Simulation summary

Ra, film with its surfaces parallel to the (110) planes, film thickness ~11 Å
functional: PBEsol
length of lattice vector a: 5.064 Å
lattice parameter b: 7.161 Å
mean nearest-neighbour distance: 4.348 Å
height difference Δz between the highest and lowest atoms: 7.071 Å

GeSi7 (space group Pm), P substituting for Si (site 1 of 7), 1 in 28
functional: r2SCAN
calculated largest spacing between adjacent energy levels near the Fermi level: 0.391 eV
calculated E_LUMO − E_HOMO: 0.000 eV